[r²SCAN+U] W2(PO4)3 (P21/c): m_e* = 36.00 m_0
[r²SCAN+rVV10] FrTlS4 (P1): m_e* = 0.85 m_0
[r²SCAN+rVV10] TlMgAsO4·6H2O (Pmn2_1): m_e* = 1.30 m_0
[r²SCAN] Na2TlAlO4 (I-4): m_e* = 0.45 m_0
[r²SCAN] TlIn3S5 (C2/m): m_e* = 0.74 m_0
[r²SCAN+rVV10] CdGaAlTe4 (I-4): m_e* = 0.34 m_0
[r²SCAN] SrTi4N6 (Cmcm): m_e* = 1.40 m_0
[r²SCAN+U] BaSrCrO4 (P2_1/m): m_e* = 2.00 m_0
[r²SCAN+rVV10] C12H22Cl2MgN10O6 (P-1): m_e* = 9.80 m_0
[r²SCAN] GaAsO4 (Cmcm): m_e* = 0.33 m_0
[r²SCAN] LaY7O12 (I2_12_12_1): m_e* = 0.62 m_0
[r²SCAN+U+rVV10] Li2MnSnBr6 (R3): m_e* = 2.90 m_0